Calculations on an isolated V adatom on Ta(110) with transition-state theory on RPBE with r2SCAN+rVV10's prefactor (remark: the same calculation in r2SCAN+rVV10 missed its lab check on barriers) yield a rate constant k_hop(25 °C) per path, easiest direction of 6.2e+06 s⁻¹, a rate constant k_hop(100 °C) per path, easiest direction of 8e+07 s⁻¹, a rate constant k_hop(250 °C) per path, easiest direction of 1.5e+09 s⁻¹ and a rate constant k_hop(400 °C) per path, easiest direction of 7.5e+09 s⁻¹.
Calculations on dissolved Li in ZrC in Fm-3m (rich limits set by the pure elements or spontaneous vacancies, ignoring other compounds) with r2SCAN (remark: this method missed its lab check) yield an equilibrium activation energy for diffusion by the Zr vacancy mechanism, relative to its most stable site (Zr-rich limit) of 11.36 eV and a Q (V_Zr mechanism, equilibrium, C-rich, from the most stable site) of 9.07 eV.
With HSE06 ΔSCF on HSE06+D3(BJ) geometries, we obtain for an O atom (bonded to 4 Hf at 2.07 to 2.34 Å; 2.4 Å from the defect's centre; 6.1 Å into the amorphous HfO2 from the other interface) at an O vacancy (charge 0; 6.2 Å into the amorphous HfO2 from the interface) in a stack of amorphous HfO2 on monolayer WS2 (remark: atoms' shifts narrowly missed their lab check; one small model of the interface) an O 1s core-level shift with respect to the mean binding energy in the interior of a-HfO2 without the defect of 0.28 eV.
Calculations on the bond-breaking step CH3CH(CH3)OH* → CH3CH(CH2)OH* + H* on bromine-precovered molybdenum (110), 5.3 Br nm⁻² (lateral cell area: 1.12 nm²) with optB88-vdW//rev-vdW-DF2 (remark: the same calculation in rev-vdW-DF2 missed its lab check on clean surfaces' barriers; the layer rearranges into a higher form than its reference, and a lower one may exist) yield an E_TS − E_IS, with the adsorbed reactant as initial state of 1.01 eV.
With r2SCAN, we obtain for near-interface O vacancy in HfO2/Ge(001) (1.2 Å into the amorphous HfO2 from interface 1, the upper (001) face of Ge against HfO2, total charge +1, reaction: H in the O vacancy → the vacancy + H on a nearby anion) (remark: one path at one site in one model; not checked against measurements) a barrier for the forward reaction of 0.32 eV.
With rev-vdW-DF2, we obtain for the band of the antisymmetric Si-N stretch of NH bonded to two Si (2 modes per cell) at the reacting site before the step N-H* + MoF6 → N-MoF5* + HF on (0001) surface of β-Si3N4 bearing 6.0 NH2 and 6.0 NH per square nanometer (A_cell = 1.5 nm²) (remark: such values missed their lab check in r2SCAN+rVV10; other bonds also changed, which the equation doesn't show; less sure, as it couples to atoms that were held) an intensity-weighted harmonic frequency ΣI_iω_i/ΣI_i of 924 1/cm.
With r2SCAN, we obtain for a free-standing 1.43 nm thick (11-20) film of Cu2Al3 intermetallic in P-3m1 (7-monolayer film, J ∥ [1-100], 300 K) (remark: not checked against measurements) a ballistic conductance per unit width at E − E_F = -0.2 eV of 10.5 G₀/nm, a ballistic conductance per unit width at E − E_F = -0.1 eV of 9.42 G₀/nm, a ballistic conductance per unit width at E − E_F = +0.1 eV of 8.72 G₀/nm and a ballistic conductance per unit width at E − E_F = +0.2 eV of 8.78 G₀/nm.
Calculations on the reaction Hf-N + HCl → Hf-Cl + H-N of one molecule with one Hf-N bond in a-Hf2Si2O5N2 (for the bond with the lowest-lying transition state identified) with PBE0-D3(BJ) on r2SCAN+rVV10 geometries (remark: barely checked against measurements; a learned potential made the glass; probably about 0.2 eV too low, to judge by coupled cluster on molecules; the search is unsure in glasses with a metal; the molecule may have easier ways to react; the attacked bond doesn't fully break) yield an energy barrier relative to the most stable pre-reaction complex at the bond of 0.47 eV.
With HSE06, we obtain for W_Be in wurtzite beryllium oxide in P6_3mc (atoms exchanged with reservoirs of the pure elements) (remark: a hybrid suits this metal reservoir poorly; not checked against measurements) a formation energy at the VBM for charge state 0 of 11.22 eV, a formation energy at the VBM for charge state -1 of 18.34 eV, a formation energy at the VBM for charge state -2 of 26.06 eV, a formation energy at the VBM for charge state -3 of 34.41 eV and a formation energy at the VBM for charge state -4 of 43.07 eV.
Calculations on the reaction H(surface) + 1/2 Br2(g) → Br(surface) + 1/2 H2(g) on H-terminated Ge(100)-(2×1), one H per dimer atom, after substituting Br for 4.7 H per nm² (A = 1.28 nm² per surface cell) with rev-vdW-DF2//r2SCAN+rVV10 (remark: r2SCAN+rVV10 missed its lab check on metals) yield a mean energy of reaction for building up this coverage from zero of -1.29 eV.
With r2SCAN on HSE06 geometries, we obtain for Au_Si in 3C-silicon carbide (3C polytype, q = 0, S = 3/2, ~T_d) an integrated spin density summed over all Au sites of 0.57 electrons, an integrated spin density summed over all C sites of 2.17 electrons and an integrated spin density summed over all Si sites of 0.26 electrons.
With r2SCAN on HSE06 geometries, we obtain for Zr on C's site in C in Fd-3m (charge +1, spin 1/2, about Cs symmetry, nucleus: C with 4 C at 1.48 to 1.57 Å, 3.28 Å from the atom with the most spin, mean of 2 alike) (remark: in a test radical the isotropic part was over 25% off the all-electron value) a ¹³C isotropic hyperfine parameter a_iso of 12.1 MHz and an anisotropic ¹³C HFC A_aniso (A∥ = A_iso + 2A_aniso) of 0.76 MHz.
Calculations on the (F_O + Ca_Al) complex in alpha-aluminum oxide in R-3c (most favourable atomic arrangement for each defect charge) with DD-r2SCAN (remark: not checked against measurements) yield a relaxation volume in charge state -2 with the Fermi level at the valence band maximum of 17.6 Å³, a V_rel (q = -2, E_F = CBM) of 1.5 Å³, a strain derivative of the defect formation energy, dE_f/dε, for biaxial tension in the (001) plane, q = -2, E_F at the VBM of -781 meV/%, a dE_f/dε for uniaxial stress ∥ [100] (ε > 0 in tension, q = -2, E_F = E_VBM, min. over orientations) of -308 meV/% and a maximum strain derivative of the defect formation energy over orientations, uniaxial tension along [100], charge state -2, Fermi level at the VBM of -252 meV/%.
With HSE06, we obtain for interstitial H near the interface of amorphous La2O3 on amorphous SiO2 (3.5 Å into the amorphous SiO2 from interface 2, bonded to 1 O at charge +1, bonded to 1 Si at charge -1) (remark: one site in one model; not converged with the cell's size; its depth differs with its charge; this method missed its lab check) an effective Hubbard correlation energy U of the defect at charge 0 of -4.28 eV.
Calculations on the ligand transfer F* + Sn(acac)2 → acac* + SnF(acac), which hands acac to a top Zn atom (originally bonded to 5 F) on (110) facet of ZnF2 (A = 1.65 nm² per surface cell) with r2SCAN+rVV10 yield a product-state length of the new O-Zn bond of 1.93 angstrom.
With HSE06 ΔSCF on r2SCAN geometries, we obtain for the (V_Al + Hf_Al) complex in rhombohedral perovskite LAO (charge -2, atom: Hf with 6 O at 1.96 to 2.03 Å, part of the defect) (remark: such values missed their lab check, which had only other elements; the frozen core may make Hf's shifts 10 to 20% too large) a Hf 4f XPS chemical shift vs. Hf on the Al site (q = +1) of -0.55 eV.